A neutral interstitial carbon atom (Cᵢ) in bcc Fe (Im3̄m, #229) (32-atom simulation cell) was studied in GGA-PBE, where its density of electronic states g(E) within roughly 0.4 eV on either side of the Fermi level equals 0.877 states/eV per atom, its spin polarization P close to the Fermi level equals 21.88 %, its net μ_spin per cell equals 70.27 μB and its highest spin moment of any atom equals 2.328 μB. WMoSi4 (P4/mmm) was studied in GGA-PBE, where its density of electronic states g(E) within roughly 0.2 eV on either side of the Fermi level equals 0.085 states/eV per atom. ordered MgS₀.₅Te₀.₅ (Pmn2₁, #31) was studied in GGA-PBEsol, where its static k value equals 8. Cr6Cu2CN (Fm-3m) was studied in GGA-PBEsol (remark: doubtful: the average over energy may be far from the value at the Fermi level itself, and can even change the other way), where its density of electronic states g(E) within roughly 0.4 eV on either side of the Fermi level equals 1.238 states/eV per atom. Within HSE06 hybrid DFT, double perovskite AgCs₂SbCl₆ (Fm3̄m, #225) is found to have a computed energy gap of 2.3 eV. A neutral oxygen-site vacancy (V_O) (next to 1 Ta and 1 Ti) in Ti₂TaBa₃O₉ (P3̄m1, #164) (30-atom simulation cell, with respect to the elemental phases) was studied in MACE-MPA-0 (machine-learned potential), where its formation energy equals 6.3 eV. Within r2SCAN meta-GGA, a (100)-oriented surface of AlGaInAs₃ (Imm2, #44) (8.2 Å slab) is found to have a computed direct band gap of 1.490 eV. Within GGA-PBE, a (010)-oriented surface of Bi₃SbS₃Te₃ (Cm, #8) (6.3 Å slab) is found to have an E_vac − E_CBM of 3.9 eV. Within r2SCAN meta-GGA, a neutral iodine-site vacancy (V_I) (site 2 of 2) in TlGeI₃ (Cmcm, #63) (30-atom simulation cell) is found to have a mean outward relaxation of the nearest neighbours around the defect of 0.174 angstrom and a largest displacement magnitude among host-lattice atoms of 0.290 angstrom. A (100)-oriented surface of Li₂GeO₃ (Cmc2₁, #36) (14.5 Å slab) was studied in LAK, where its E_vac − E_CBM equals 1.9 eV. Ru₅NbTaTi₃ (Pm, #6) was studied in MACE-MPA-0 (machine-learned potential), where its cell volume per atom equals 15 A^3/atom. Within DFT-LDA, hafnium-site scandium (Sc_Hf) (next to 4 Al, 6 Hf and 2 Zr) in AlZrHf₂ (Pmm2, #25) (on 1 of 16 sublattice sites) is found to have a ΔE_sub of 0.0 eV. ordered Cs₂Sn₀.₅Ge₀.₅I₀.₅Cl₅.₅ (Cm, #8) was studied in GGA-PBEsol, where its electron band mass equals 0.53 m_e. Within DFT-LDA, SbGaSe₂Te (R3m, #160) is found to have a cell volume per atom of 25 A^3/atom. Measurements on Al (fcc, Fm-3m) find a mean surface energy of 1.169 J/m² (polycrystal, ultrasonic measurement). A (001)-oriented surface of fcc Al (22.2 Å slab) was studied in PET-OMat-S (machine-learned potential), where its γ_surf equals 0.9 J/m^2. Within DFT-LDA, a 2D sheet of As₂S₃ (P1̄, #2) (layer count 1) is found to have a harmonic mean of the directional hole effective masses of 1.047 m_e. A (110)-oriented surface of NbTiGe₄ (F222, #22) (6.5 Å slab) was studied in r2SCAN meta-GGA (remark: doubtful: it includes the strain energy of another functional's geometry), where its γ_surf equals 1.4 J/m^2. The (010) surface of HfCoNiSi2 (C2/m) (5.5 Å film) was studied in r2SCAN meta-GGA, where its γ_surf equals 2.6 J/m^2. Within WC, a (001)-oriented surface of rutile MnF₂ (P4₂/mnm, #136) (9.9 Å slab) (remark: not the ground state; doubtful: it includes the strain energy of another functional's geometry) is found to have a γ_surf of 0.5 J/m^2. A (110)-oriented surface of ordered Sc₀.₅Al₀.₅N (P4/mmm, #123) (4.3 Å slab) was studied in HSEsol, where its IP equals 4.2 eV. Within r2SCAN meta-GGA, AlGaTeO₆ (P4̄2₁m, #113) is found to have a cell volume per atom of 10 A^3/atom. Ir2PtPd2Ni3Si4 (Pm) was studied in GGA-PBE, where its cell volume per atom equals 13 A^3/atom. AlB2-type VB2 (P6/mmm) was studied in GGA-PBE, where its density of electronic states g(E) within roughly 0.4 eV on either side of the Fermi level equals 0.396 states/eV per atom. Within optB86b-vdW, a neutral Li interstitial in AgI (I-4m2) (under +3% of biaxial strain in the (001) plane, 32-atom cell) (remark: doubtful: the moment doesn't fit the electron count, so bands are partly filled on this k-mesh) is found to have a net μ_spin per cell of 0.749 μB and a highest spin moment of any atom of 0.137 μB. Experimentally, bulk In0.5Ga0.5Sb (alloy, F-43m) has a band gap of 0.34 eV. A (112̄0)-oriented surface of ordered In₀.₅Ga₀.₅Sb (P3m1, #156) (8.9 Å slab) was studied in PBE+D3, where its computed direct band gap equals 1.178 eV. Nitrogen-site oxygen (O_N) (site 2 of 2) in Sc₂YN₃ (C2/m, #12) (on 1 of 15 sublattice sites) was studied in GGA-PBEsol (remark: doubtful), where its ΔE_sub equals -3.4 eV. Within LAK, SnCdLi (P6₃/mmc, #194) is found to have a density of electronic states g(E) within roughly 0.4 eV on either side of the Fermi level of 0.341 states/eV per atom. Within r2SCAN meta-GGA, oxygen-site hydrogen (H_O) (next to 2 Zr) in ordered La₂Hf₀.₅Zr₁.₅O₇ (R3̄m, #166) (on 1 of 28 sublattice sites) is found to have a net μ_spin per cell of 1 μB and a highest spin moment of any atom of 0.090 μB. Within DFT-LDA, ordered Zr₀.₅Ti₀.₅Te₂ (P2/m, #10) is found to have a density of electronic states g(E) within roughly 0.2 eV on either side of the Fermi level of 0.392 states/eV per atom. In experiments on bulk BiTeI (P3m1), the optical gap is 0.39 eV (295 K, absorption). Within r²SCAN+rVV10, a sheet of BiTeI (P3m1) (3 layers) is found to have a computed energy gap of 1.0 eV. Within r2SCAN meta-GGA, a (100)-oriented surface of ordered Hf₀.₅Ti₀.₅O₂ (Pmma, #51) (7.8 Å slab) is found to have a ⟨dNN⟩ of 1.918 angstrom, a separation of the film's two opposite outermost atomic planes of 6.405 angstrom and a shortest nearest-neighbor distance of 1.797 angstrom. A (111)-oriented surface of Cu3Au-type Ir₃Zr (11.5 Å slab) was studied in GGA-PBE, where its electron work function equals 4.7 eV.